First-principles data

Calculations on t-PbZr0.5Ti0.5O3(001) (space group P4mm) between Ir-terminated IrAl(001) electrodes in short circuit (17 cation planes thick, ending in (Zr,Ti)O2, ordered alloy, CsCl-type IrAl strained to fit the film, abrupt single-domain model, at the interface that the polarization points away from) with r²SCAN+rVV10 (remark: not checked against measurements; the electrode is strained by up to 5.7%) yield an areal number density of film O to electrode Ir contacts of 12.6 per nm², a minimum O(film)–Ir(electrode) interatomic distance d_min of 2.07 Å, an interatomic distance averaged over O(film)···Ir(electrode) contacts of 2.07 Å, an areal number density of film Zr to electrode Ir contacts of 12.6 per nm², a minimum Zr(film)–Ir(electrode) interatomic distance d_min of 3.03 Å and an interatomic distance averaged over Zr(film)···Ir(electrode) contacts of 3.03 Å.
Calculations on a polar o-phase (Pca21) Hf0.5Zr0.5O2 (111) layer between two grounded Ir (111) contacts (6 cation planes thick, ordered alloy, fcc Ir strained to fit the film, abrupt single-domain model, polarization counted from cubic fluorite, with 1 O removed for each outermost cation at its top interface, polarized away from the top interface, at the interface that the polarization points toward) with r²SCAN+rVV10 (remark: not checked against measurements) yield an areal number density of film O to electrode Ir contacts of 6.6 per nm², a minimum O(film)–Ir(electrode) interatomic distance d_min of 2.03 Å, an interatomic distance averaged over O(film)···Ir(electrode) contacts of 2.09 Å, an areal number density of film Zr to electrode Ir contacts of 15.5 per nm², a minimum Zr(film)–Ir(electrode) interatomic distance d_min of 2.86 Å and an interatomic distance averaged over Zr(film)···Ir(electrode) contacts of 3.29 Å.